crystal  space group  case  functional  result
Hf2RuCu  P4/mmm  -  r2SCAN  bulk resistivity × MFP, basal plane 11.33 10⁻¹⁶ Ω m²; product of resistivity and electron mean free path along the c direction 11.96 10⁻¹⁶ Ω m²
trigonal ordered Ta0.5Nb0.5WC  P3m1  -  PBEsol  bulk resistivity × MFP, basal plane 11.65 10⁻¹⁶ Ω m²; product of resistivity and electron mean free path along the c direction 9.931 10⁻¹⁶ Ω m²; Poisson's ratio (Hill) 0.260; v_L (polycrystal) 6.000 km/s; polycrystalline transverse sound velocity 3.417 km/s; Debye temperature from elastic wave velocities 481.4 K
tetragonal ordered ZrW0.5Mo0.5  P4mm  -  PBEsol  bulk resistivity × MFP, basal plane 7.426 10⁻¹⁶ Ω m²; product of resistivity and electron mean free path along the c direction 13.24 10⁻¹⁶ Ω m²; Poisson's ratio (Hill) 0.311; v_L (polycrystal) 4.793 km/s; polycrystalline transverse sound velocity 2.509 km/s; Debye temperature from elastic wave velocities 316.5 K
tetragonal Ru2SiP  P4/mmm  -  PBEsol  bulk resistivity × MFP, basal plane 8.529 10⁻¹⁶ Ω m²; product of resistivity and electron mean free path along the c direction 11.12 10⁻¹⁶ Ω m²; Poisson's ratio (Hill) 0.289; v_L (polycrystal) 7.165 km/s; polycrystalline transverse sound velocity 3.901 km/s; Debye temperature from elastic wave velocities 559.6 K
tetragonal TaPt2Ni  I4/mmm  -  r2SCAN  bulk resistivity × MFP, basal plane 14.69 10⁻¹⁶ Ω m²; product of resistivity and electron mean free path along the c direction 11.05 10⁻¹⁶ Ω m²
hexagonal Mo2SnC  P-6m2  cell parameters taken from Mo2GaC  r2SCAN  bulk resistivity × MFP, basal plane 6.332 10⁻¹⁶ Ω m²; product of resistivity and electron mean free path along the c direction 10.26 10⁻¹⁶ Ω m²
body-centered cubic V  -  uniaxial strain ∥ [111]: +1.5%, transverse dimensions constant  AM05  bulk resistivity × MFP, basal plane 3.432 10⁻¹⁶ Ω m²; product of resistivity and electron mean free path along the c direction 3.344 10⁻¹⁶ Ω m²; strain-induced change in total energy 2.037 meV/atom; uniaxial stress (+ tensile, − compressive) 3.558 GPa
rhombohedral In2SnSb  R3m  -  r2SCAN  bulk resistivity × MFP, basal plane 18.99 10⁻¹⁶ Ω m²; product of resistivity and electron mean free path along the c direction 8.137 10⁻¹⁶ Ω m²
tetragonal Au2AgGa  P4/mmm  -  r2SCAN  bulk resistivity × MFP, basal plane 8.149 10⁻¹⁶ Ω m²; product of resistivity and electron mean free path along the c direction 9.675 10⁻¹⁶ Ω m²
tetragonal YSc2InN  P4/mmm  -  PBEsol  bulk resistivity × MFP, basal plane 21.09 10⁻¹⁶ Ω m²; product of resistivity and electron mean free path along the c direction 20.27 10⁻¹⁶ Ω m²; Poisson's ratio (Hill) 0.200; v_L (polycrystal) 6.243 km/s; polycrystalline transverse sound velocity 3.822 km/s; Debye temperature from elastic wave velocities 473.0 K
BaIr2Sb2  I4/mmm  -  PBEsol  bulk resistivity × MFP, basal plane 19.65 10⁻¹⁶ Ω m²; product of resistivity and electron mean free path along the c direction 14.18 10⁻¹⁶ Ω m²; Poisson's ratio (Hill) 0.291; v_L (polycrystal) 3.453 km/s; polycrystalline transverse sound velocity 1.873 km/s; Debye temperature from elastic wave velocities 215.3 K
AuB  I4/mmm  on the lattice of PtB  PBEsol  bulk resistivity × MFP, basal plane 6.790 10⁻¹⁶ Ω m²; product of resistivity and electron mean free path along the c direction 17.96 10⁻¹⁶ Ω m²
Pt2MgGa  P4/mmm  on the lattice of Pt2AgGa  PBEsol  bulk resistivity × MFP, basal plane 14.03 10⁻¹⁶ Ω m²; product of resistivity and electron mean free path along the c direction 11.42 10⁻¹⁶ Ω m²
trigonal BaLaGa2Ge2  P-3m1  -  PBEsol  bulk resistivity × MFP, basal plane 20.07 10⁻¹⁶ Ω m²; product of resistivity and electron mean free path along the c direction 23.82 10⁻¹⁶ Ω m²; Poisson's ratio (Hill) 0.195; v_L (polycrystal) 4.291 km/s; polycrystalline transverse sound velocity 2.642 km/s; Debye temperature from elastic wave velocities 297.7 K
tetragonal Cd3Zr  P4/mmm  -  r2SCAN  bulk resistivity × MFP, basal plane 10.91 10⁻¹⁶ Ω m²
CdZr2N  R-3m  on the lattice of MgZr2N  r2SCAN  bulk resistivity × MFP, basal plane 12.89 10⁻¹⁶ Ω m²; product of resistivity and electron mean free path along the c direction 18.30 10⁻¹⁶ Ω m²